Calculated properties

An In atom (bonded to 5 O at 2.05 to 2.19 Å) in a-InGaZnO₄ (low density, 4.75 g/cc) (defect-free, quenched sample 1) was studied in r2SCAN with semicore states (remark: such values missed their lab check, which had only other elements; a learned potential made the glass), where its ¹¹⁵In C_Q equals 363 MHz.